Calculated properties

RuSbAs (Pmn2_1) by r²SCAN + SOC (remark: The undoped crystal's own electrons and holes change the coefficient by 10 μV/K or more up to 10¹⁹ per cm³ at 600 K and up to 10²⁰ at 900 K, and the second set's often at heavier doping and lower temperature too. Those values hang on the gap, and on giving electrons and holes the same relaxation time. r2SCAN usually makes a gap too narrow. HSE06 gives these bands a gap of 0.72 eV) -> undoped Seebeck coefficient (a, 300 K) 126 μV/K, undoped Seebeck coefficient (a, 600 K) 33 μV/K, undoped Seebeck coefficient (a, 900 K) -22 μV/K, undoped Seebeck coefficient (b, 300 K) -67 μV/K, undoped Seebeck coefficient (b, 600 K) -21 μV/K, undoped Seebeck coefficient (b, 900 K) -19 μV/K
Cs2PdAs2 (Cmcm) by r²SCAN+rVV10 -> rms displacement at 298 K (Cs, a) 0.160 Å, rms displacement at 298 K (Cs, b) 0.173 Å, rms displacement at 298 K (Cs, c) 0.163 Å, rms displacement at 298 K (Pd, a) 0.154 Å, rms displacement at 298 K (Pd, b) 0.129 Å, rms displacement at 298 K (Pd, c) 0.121 Å
MnCoGe (P3m1) by r2SCAN meta-GGA -> mean linear thermal expansion (100 K) 6.6 ppm/K, mean linear thermal expansion (200 K) 10.1 ppm/K, mean linear thermal expansion (300 K) 11.1 ppm/K, mean linear thermal expansion (400 K) 11.5 ppm/K, mean linear thermal expansion (500 K) 11.6 ppm/K, mean linear thermal expansion (700 K) 11.8 ppm/K
geversite (PtSb2), free carriers (electrons) by r²SCAN + SOC (remark: The undoped crystal's own electrons and holes change the coefficient by 10 μV/K or more up to 10¹⁹ per cm³ at 300 K, up to 10²⁰ at 600 K and up to 10²⁰ at 900 K, and the second set's often at heavier doping and lower temperature too. Those values, of which some even have their sign reversed, hang on the gap, and on giving electrons and holes the same relaxation time. HSE06 gives these bands a gap of 0.11 eV) -> Seebeck coefficient at 300 K (doping 1e+18 per cm³) 40 μV/K, Seebeck coefficient at 300 K (doping 1e+19 per cm³) -53 μV/K, Seebeck coefficient at 300 K (doping 1e+20 per cm³) -113 μV/K, Seebeck coefficient at 300 K (doping 1e+21 per cm³) -41 μV/K
BaNi2Al9 (P6/mmm) by r2SCAN meta-GGA -> highest phonon frequency 460 cm-1, mean phonon frequency 226 cm-1, Debye temperature of the mean phonon frequency 433 K, widest phonon gap 119 cm-1, zero point energy 41.9 meV/atom, isochoric specific heat at 298 K 0.539 J/(g K)
InGeSe (R-3m), free carriers (electrons) by HSE06 + SOC -> Seebeck coefficient at 600 K (doping 1e+18 per cm³) -262 μV/K, Seebeck coefficient at 600 K (doping 1e+19 per cm³) -105 μV/K
TbPO4 (I41/amd), at 600 K by r2SCAN meta-GGA -> lattice thermal conductivity (a) 6.8 W/(m K), lattice thermal conductivity (b) 6.8 W/(m K), lattice thermal conductivity (c) 9.2 W/(m K)
BaAl4Sb2O12 (I4/m), free carriers (electrons) by HSE06 + SOC -> Seebeck coefficient at 900 K (doping 1e+18 per cm³) -533 μV/K, Seebeck coefficient at 900 K (doping 1e+19 per cm³) -336 μV/K, Seebeck coefficient at 900 K (doping 1e+20 per cm³) -155 μV/K
V3Co (Pm-3n), V 2p core electrons, reference: vanadium, in space group 229 by r2SCAN meta-GGA -> binding energy from the Fermi level 512.56 eV, binding energy shift 0.46 eV, initial state part of the shift 0.34 eV, screening part of the shift 0.12 eV
CuAu-ordered Ga0.5Al0.5As by HSE06 + SOC -> undoped conductivity over relaxation time (a, 900 K) 0.00015 ×10¹⁸ per Ω m s, undoped conductivity over relaxation time (c, 900 K) 0.00013 ×10¹⁸ per Ω m s
BaCaAuSb (F-43m) by r²SCAN+rVV10 and r²SCAN -> strongest infrared line 116 cm-1, strongest infrared line's intensity 874 km/mol, total infrared intensity 1305 km/mol, highest polar longitudinal frequency 157 cm-1
trigonal Se (P3_121) by r²SCAN + SOC (remark: The undoped crystal's own electrons and holes change the coefficient by 10 μV/K or more up to 10¹⁸ per cm³ at 900 K, and the second set's often at heavier doping and lower temperature too. Those values hang on the gap, and on giving electrons and holes the same relaxation time. r2SCAN usually makes a gap too narrow. HSE06 gives these bands a gap of 1.54 eV) -> undoped Seebeck coefficient (600 K) -155 μV/K, undoped Seebeck coefficient (900 K) -25 μV/K
SnNS (P2_1/c) by r²SCAN and r²SCAN+rVV10 (remark: has imaginary modes) -> electronic permittivity 8.13, refractive index 2.85, birefringence 1.403, reflectance below the gap 0.231, electronic polarisability 12.6 Å³ per formula unit, highest polar longitudinal frequency 313 cm-1
CrS2 (R3m), at a temperature of 600 K by r²SCAN+rVV10 -> frequency below which heat is carried (50%) 106 cm-1, frequency below which heat is carried (90%) 192 cm-1
CuBSeS (I212121) by r²SCAN + SOC -> undoped Seebeck coefficient (900 K) -557 μV/K
Ba3Nb2VO9 (P-3m1) by r²SCAN+U -> mean phonon frequency (Ba) 109 cm-1, mean phonon frequency (Nb) 255 cm-1, mean phonon frequency (V) 267 cm-1, mean phonon frequency (O) 396 cm-1
Cd5Se4S (P3m1) by r²SCAN and r²SCAN+rVV10 -> static dielectric constant 9.5
Zr3GaC (Cmcm) by r2SCAN meta-GGA -> root mean square Fermi speed 0.40 ×10⁶ m/s, coupling weighted logarithmic mean phonon energy 19 meV, coupling weighted root mean square phonon energy 26 meV, lambda times mean square phonon energy 290 meV², phonon energy below which half of lambda lies 19 meV, highest phonon energy 69 meV
CoCr2SeS3 (Imm2) by r2SCAN meta-GGA -> mean on site force constant (Co) 136 N/m, mean on site force constant (Cr) 185 N/m, mean on site force constant (Se) 158 N/m, mean on site force constant (S) 150 N/m
Ba4TiSb4 (P42/nmc) by r²SCAN and r²SCAN+rVV10 -> highest polar longitudinal frequency 269 cm-1
Bi3O5 (C2/m) by r2SCAN meta-GGA -> nearest neighbours (Bi–O) 2.11 Å
CaAl2As2O7 (R32), p-type conduction by HSE06 + SOC (remark: The holes are so heavy that they may hop rather than move in bands, which the calculation assumes) -> Seebeck coefficient at 300 K (doping 1e+18 per cm³) 755 μV/K, Seebeck coefficient at 300 K (doping 1e+19 per cm³) 557 μV/K, Seebeck coefficient at 300 K (doping 1e+20 per cm³) 361 μV/K, Seebeck coefficient at 300 K (doping 1e+21 per cm³) 179 μV/K
Rb2AgVS4 (Fddd), p-type conduction by r²SCAN + SOC -> Seebeck coefficient at 600 K (doping 1e+18 per cm³) 722 μV/K, Seebeck coefficient at 600 K (doping 1e+19 per cm³) 524 μV/K, Seebeck coefficient at 600 K (doping 1e+20 per cm³) 328 μV/K, Seebeck coefficient at 600 K (doping 1e+21 per cm³) 147 μV/K
Hg2Cd2ZnTe5 (I-4m2) by r²SCAN+rVV10 and r²SCAN -> strongest infrared line 115 cm-1, strongest infrared line's intensity 459 km/mol, total infrared intensity 1422 km/mol, highest polar longitudinal frequency 181 cm-1